DFT results

formula	space group	case	theory	DFT-HSE06 adsorption energy of atomic fluorine [eV]
AlAcO3	Pm-3m	(211) slab	the study of adsorption in HSE06 (starting from r2SCAN's structures)	0.33
Y2CaO4	Pnma	(001) slab	the study of adsorption in HSE06 (starting from r2SCAN's structures)	0.623
Cd3CaO4	Cmmm	(201) slab	the study of adsorption in HSE06 (starting from r2SCAN's structures)	1.56
Ba4Hf3O10	I4/mmm	(001) surface	the study of adsorption in HSE06 (starting from r2SCAN's structures)	0.96
Ruddlesden-Popper ZrSr2O4	-	(001) slab	the study of adsorption in HSE06 (starting from r2SCAN's structures)	0.69
AlY3O6	Cmc21	(110) slab, slab: large	the study of adsorption in HSE06 (starting from r2SCAN's structures)	0.69
Hf2Sr3O7	Ccce	(010) slab, slab: large	the study of adsorption in HSE06 (starting from r2SCAN's structures)	0.889
Sr3Al2O6	I4/mmm	(001) surface	the study of adsorption in HSE06 (starting from r2SCAN's structures)	1.51
CaSc2O4 (calcium scandium oxide)	Pnma	(100) slab	the study of adsorption in HSE06 (starting from r2SCAN's structures)	0.394
MgZrO3 (magnesium zirconium trioxide)	R-3	(0001) slab, slab: large	the study of adsorption in HSE06 (starting from r2SCAN's structures)	2.023
ZrCa2O4	Pbam	(010) slab	the study of adsorption in HSE06 (starting from r2SCAN's structures)	0.83
ZrLu2O5	Cmcm	(110) slab	the study of adsorption in HSE06 (starting from r2SCAN's structures)	1.27
corundum-type gallia	-	(0001) slab	the study of adsorption in HSE06 (starting from r2SCAN's structures)	1.64
Sr3Ga2O6	I4/mmm	(101) surface	the study of adsorption in HSE06 (starting from r2SCAN's structures)	0.546
MgHfO3 (magnesium hafnate)	R-3	(0001) slab	the study of adsorption in HSE06 (starting from r2SCAN's structures)	2.137
rock-salt CaO	Fm-3m	(100) surface	the study of adsorption in HSE06 (starting from r2SCAN's structures)	1.17